DFT results

[PBEsol ΔSCF on r2SCAN+rVV10 geometries] amorphous HfO2 with 6.7 OH groups/nm², surface Hf atom (bonded to 6 O, and to As of the adsorbate; 3.3 Å below the adsorbate-free surface's top heavy atom) beside intact adsorbed AsH3, adsorption density 0.84 nm⁻² (remark: its lab check passed, but had no case like this; one small patch, and a learned potential made the glass; less sure for a transition metal in a compound): Hf 4f7/2 core-level shift with respect to the substrate line = 0.22 eV
[B3LYP-D4/C-PCM] second intermediate formed during Si–N scission of SiF3-NHSi(OH)3 (Si3N4 cluster model) by aqueous HF, 3 further explicit waters, etchant at 1 mol/L, associative path; at this point: adduct: Si(central)–N(leaving) bond length = 1.935 Å
[HSE06-D3(BJ)//r2SCAN+rVV10] hydroxylated monoclinic ZrO2 (-111) surface with a bridging OH density of 4.5 nm⁻², reaction C6H11* + H2 → C6H12 + H* at a full inhibitor layer of 3-hexyne (bound by hexyne + H* → C6H11*; 3.0 per nm²), simulation cell cross-section 1.33 nm² (remark: r2SCAN+rVV10 missed its lab check on layers' densities and losses; the reference surface relaxed to a lower form): ETS relative to the separated reactants = 2.60 eV, energy of the adsorbed products relative to the separated reactants = -0.54 eV, reaction energy including product desorption, relative to the separated reactants = 0.15 eV, reaction energy for desorption of the gaseous product = 0.69 eV
[r²SCAN] HfZrO4 (Pc), Cu on Hf's site, polar orthorhombic phase, Hf and Zr in alternate (001) planes, charge -3 (remark: such values missed their lab check, which had only other elements): initial-state chemical shift of the zirconium 3d binding energy for one atom 3.0 Å from the centre of the defect, referenced to the perfect lattice = -0.60 eV, initial-state chemical shift of the zirconium 3d binding energy for one atom 3.2 Å from the centre of the defect, referenced to the perfect lattice = -0.63 eV, initial-state chemical shift of the hafnium 4f binding energy for one atom 3.2 Å from the centre of the defect, referenced to the perfect lattice = -0.52 eV, initial-state chemical shift of the hafnium 4f binding energy for one atom 3.4 Å from the centre of the defect, referenced to the perfect lattice = -0.41 eV, initial-state chemical shift of the zirconium 3d binding energy for one atom 3.5 Å from the centre of the defect, referenced to the perfect lattice = -0.57 eV, initial-state chemical shift of the hafnium 4f binding energy for one atom 4.0 Å from the centre of the defect, referenced to the perfect lattice = -0.61 eV
[PBE0-D3(BJ)//ωB97X-D3(BJ)] the gas-phase dissociative ionization e⁻ + Mo(NtBu)(NMe2) → Mo(NtBu)⁺ + NMe2 + 2 e⁻ (remark: not checked against measurements): thermochemical threshold at 0 K = 9.37 eV
[PBE0-D3(BJ)//ωB97X-D3(BJ)] gas-phase dissociation SnMe(CF3) → Sn(CF3) + CH3 (remark: not checked against measurements): energy required to break the bond at T = 0 K = 2.36 eV
[r2SCAN+rVV10] otherwise H-covered silicon(001)-2×1, strained by +1.5% in-plane, reaction Cl* + H* → HCl(g) (recombinative desorption) at the two atoms of one dimer (Si-Cl and Si-H), periodic surface cell, 2.44 nm² (remark: a bare dimer is flat rather than buckled in some state; on this stretched face a flat dimer may be lower): change in zero-point energy on reaction to the separated products = -0.08 eV
[r2SCAN + harmonic transition-state theory] Si4O5N2/Si(001), Si dangling bond (backed by three Si, a model of the Pb1 centre) near the interface, 1.0 Å into the Si from interface 2, total charge +1, reaction: Si-H + H in a bond of the channel → bare Si + H2 (remark: one path at one site in one model; the H2 is bound to the site; only H's modes are counted; no tunnelling; the same calculation in HSE06 missed its lab check): reverse H/D kinetic isotope effect at 125 °C = 2.4, reverse H/D kinetic isotope effect at 400 °C = 2.0